Q: What does DFT-r2SCAN give for YPdAl3 (Pnma)?
A: The states at the Fermi level per eV per atom of its element (Y 4d) is 0.71, the states at the Fermi level per eV per atom of its element (Pd 4d) is 0.14 and the states at the Fermi level per eV per atom of its element (Al 3p) is 0.25.

Q: What does DFT-r2SCAN give for CuNi2Ca (R-3m, rhombohedral)?
A: The states at the Fermi level per eV per atom of its element (Ca 3d) is 0.16, the states at the Fermi level per eV per atom of its element (Ni 3d) is 0.82 and the states at the Fermi level per eV per atom of its element (Cu 3d) is 0.12.

Q: What does DFT-r2SCAN give for SnInRh2Sr (P4/nmm, tetragonal)?
A: The states at the Fermi level per eV per atom of its element (Sr 4d) is 0.35, the states at the Fermi level per eV per atom of its element (Rh 4d) is 0.42, the states at the Fermi level per eV per atom of its element (In 5s) is 0.067, the states at the Fermi level per eV per atom of its element (In 5p) is 0.46, the states at the Fermi level per eV per atom of its element (Sn 5s) is 0.049 and the states at the Fermi level per eV per atom of its element (Sn 5p) is 0.33.

Task: estimate the DFT-r2SCAN result for GaZn3Ag4La2 (P-4m2, tetragonal).
Answer: states at the Fermi level per eV per atom of its element (La 5d) 1.49, states at the Fermi level per eV per atom of its element (La 4f) 0.12, states at the Fermi level per eV per atom of its element (Ag 4d) 0.054, states at the Fermi level per eV per atom of its element (Zn 3d) 0.010, states at the Fermi level per eV per atom of its element (Ga 4s) 0.034 and states at the Fermi level per eV per atom of its element (Ga 4p) 0.78

Task: estimate the DFT-r2SCAN result for SrPt4Sb6 (C2/c).
Answer: states at the Fermi level per eV per atom of its element (Sr 4d) 0.001, states at the Fermi level per eV per atom of its element (Pt 5d) 0.004, states at the Fermi level per eV per atom of its element (Sb 5s) 0.001 and states at the Fermi level per eV per atom of its element (Sb 5p) 0.011

Task: estimate the DFT-r2SCAN result for CuRh2Y2 (Immm, orthorhombic).
Answer: states at the Fermi level per eV per atom of its element (Y 4d) 0.52, states at the Fermi level per eV per atom of its element (Rh 4d) 0.35 and states at the Fermi level per eV per atom of its element (Cu 3d) 0.17

Task: estimate the DFT-r2SCAN result for Rh7Co2 (P-31m, trigonal).
Answer: states at the Fermi level per eV per atom of its element (Co 3d) 1.04 and states at the Fermi level per eV per atom of its element (Rh 4d) 0.97

Q: What does DFT-r2SCAN give for Al2Cu4Mg3 (C2/m, monoclinic)?
A: The states at the Fermi level per eV per atom of its element (Cu 3d) is 0.067 and the states at the Fermi level per eV per atom of its element (Al 3p) is 0.39.